DFT results

We ran SCAN+rVV10 on a Cd-on-Zn substitution in TiZnIn2 (P4/mmm) (on 1 of 8 sublattice sites) (remark: doubtful: it includes the strain energy of another functional's geometry) and found that its substitution energy is 0.24 eV.

When a Pt-on-Al substitution in Co2AlSi2 (P-3m1) (on 1 of 6 sublattice sites) is calculated with HSE06 hybrid DFT (remark: doubtful: it includes the strain energy of another functional's geometry), the substitution energy is 1.89 eV.

When a Sb-on-Au substitution (next to 9 Au and 3 Sn) in zeta′-Au5Sn (on 1 of 20 sublattice sites) is calculated with DFT-LDA (remark: doubtful: it includes the strain energy of another functional's geometry), the substitution energy is 0.59 eV.

We ran HSE06 hybrid DFT on a Cl-on-Br substitution (site 1 of 2) in Li2BrI (Cm) (on 1 of 12 sublattice sites) and found that its substitution energy is -0.39 eV.

We ran PET-OMAD-S (machine-learned potential) on a Ge-on-In substitution in MgLa3Pt2AuIn2 (Amm2) (on 1 of 8 sublattice sites) and found that its substitution energy is -0.22 eV.

We ran TM on an Y-on-La substitution in LaAl4 (Immm) (on 1 of 5 sublattice sites) (remark: doubtful: it includes the strain energy of another functional's geometry) and found that its substitution energy is 0.60 eV.

When W substituting for Sn in L12 Pd3Sn (Pm-3m) (1 in 8) is calculated with r2SCAN meta-GGA, the substitution energy is 2.39 eV.

When a Ni-on-Cu substitution in Ti4Rh5Cu (P4/mmm) (on 1 of 4 sublattice sites) is calculated with DFT (PBEsol), the substitution energy is 0.31 eV.

When Pd substituting for Fe (12-fold site) in Fe5Al8 (I-43m) (1 in 10) is calculated with SevenNet-0 (machine-learned potential), the substitution energy is -0.71 eV.

When a Hg-on-Cd substitution (next to 3 S and 1 Se) in Cd6S4SeTe (R3) (on 1 of 12 sublattice sites) is calculated with HSE06 hybrid DFT, the substitution energy is 1.05 eV.

We ran r2SCAN meta-GGA on a Te-on-Sb substitution (next to 4 Ga) in Ga3AlSb4 (Amm2) (on 1 of 16 sublattice sites) (remark: doubtful) and found that its substitution energy is 0.49 eV.

We ran DFT (PBEsol) on a Hf-on-Pd substitution (next to 9 Pd and 5 Ti) in Ti3Pd5 (P4/mmm) (on 1 of 20 sublattice sites) and found that its substitution energy is 1.57 eV.